RuBr4 (ruthenium tetrabromide) (space group Cmmm, orthorhombic) | r2SCAN+rVV10 | nearest-neighbour Ru–Br distance: 2.41 Å
Hf2InP (space group R3m, rhombohedral) | DFT-r2SCAN | nearest-neighbour Hf–P distance: 2.51 Å | nearest-neighbour Hf–In distance: 3.10 Å